Calculated properties

Compound	Symmetry	experiment	Method	Formation energy [eV per atom]
SrGa12O19	P6_3mc	-	r²SCAN	-2.17
La3YSb3	C2	-	r2SCAN+rVV10	-1.29
Y2Pt2BiSb	Pm	-	r²SCAN	-1.26
Y2Co5B2	Cmcm	-	r²SCAN	-0.28
Rb2SrOs2O7	I4/mmm	-	r²SCAN	-1.74
K3InBr6	P2_1/c	-	r2SCAN+rVV10	-1.61
RbSb2O4(PO4)	C2/c	-	r²SCAN	-1.93
La6GaSi2	Immm	-	r²SCAN	-0.55
Mn2Pt4Cu3	C2/m	-	r²SCAN	-0.41
C12H16N2O4	P-1	-	r2SCAN+rVV10	-0.24
Ti10CrSb5	I422	-	r²SCAN	-0.50
Co22B6Sb	Fm-3m	-	r²SCAN	-0.04
Ca2CuRuO6	P21/c	-	r²SCAN	-1.93
Y4CNSe2	P2/m	-	r²SCAN	-1.70
Sr2AuGe3	Fmmm	-	r²SCAN	-0.72
Pb(N3)Cl	P21/m	-	r²SCAN	-0.14
Ti4AlGe6Si	I-4m2	-	r²SCAN	-0.46
LiLa4CoO8	Cmmm	-	r2SCAN+U	-3.18
CaNi6Zn6	Immm	-	r²SCAN	-0.23
C7H5NOS	P-1	-	r2SCAN+rVV10	-0.11
KHgMnBr6	P-31c	-	r2SCAN+U+rVV10	-0.96
CsV2P5O16	Pc	-	r2SCAN+U	-2.54
Ag2O	Cmcm	Ag2O (Pn-3m): formation enthalpy -31.05 kJ/mol (298.15 K)	r²SCAN	-0.12
C28H30O2S2	P-1	-	r2SCAN+rVV10	-0.10